DFT results

[hybrid DFT (HSE06)] diamond cubic silicon, C interstitial neighboring Sn at a substitutional site, charge +1, spin 1/2, about Cs symmetry, nucleus: Si with 1 C at 1.83 Å, 3 Si at 2.33 to 2.65 Å and 1 Sn at 2.70 Å, 1.83 Å from the atom with the most spin (remark: sensitive to the k-mesh; rough, as it's sensitive to the k-mesh; the isotropic part lacks core polarization): eigenvalue of A(²⁹Si) closest to zero = 37.3 MHz, ²⁹Si principal hyperfine coupling constant (intermediate in magnitude) = 39.4 MHz, ²⁹Si A-tensor eigenvalue of greatest magnitude = 40.6 MHz
[hybrid DFT (HSE06)] α-quartz silicon dioxide in P3221, Cu dopant on a Si site, charge -1, spin 1, about C2 symmetry, nucleus: Si with 4 O at 1.60 to 1.62 Å, 5.91 Å from the atom with the most spin, mean of 2 alike (remark: the isotropic part lacks core polarization): eigenvalue of A(²⁹Si) closest to zero = -0.49 MHz, ²⁹Si principal hyperfine coupling constant (intermediate in magnitude) = -0.53 MHz, ²⁹Si A-tensor eigenvalue of greatest magnitude = -0.95 MHz
[hybrid DFT (HSE06)] 4H-SiC in P63mc, Si on C's site next to a vacancy of C, 4H polytype, charge -1, spin 1/2, on the quasi-cubic site of C and the quasi-cubic site of C, about C1 symmetry, nucleus: Si with 3 C at 1.90 to 1.96 Å, 2.89 Å from the atom with the most spin (remark: the isotropic part lacks core polarization): eigenvalue of A(²⁹Si) closest to zero = -276 MHz, ²⁹Si principal hyperfine coupling constant (intermediate in magnitude) = -284 MHz, ²⁹Si A-tensor eigenvalue of greatest magnitude = -346 MHz